Simulation summary

Task: estimate the PBE result for Pb2TiSnO6 (space group P4/mmm) (remark: doubtful).
Answer: hole effective mass (harmonic mean over directions) 0.535 m₀

Task: estimate the PBE result for Na4SnO4 (sodium orthostannate) (space group No. 2) (under uniaxial strain of -2% in the [001] direction).
Answer: longest O bond length in the first coordination shell 2.007 Å and mean lateral strain ε_lat 0.629 %

Q: What does PBE give for Ge7SnS4Se4 (space group No. 65)?
A: The calculated bandgap is 0.0 eV.

Q: What does PBE give for CuO (copper(II) oxide) (space group No. 225) (using the NiO cell parameters) (remark: doubtful)?
A: The average nearest-neighbour interatomic distance is 2.106 Å and the average distance from the Cu site to its 6 nearest neighbors is 2.106 Å.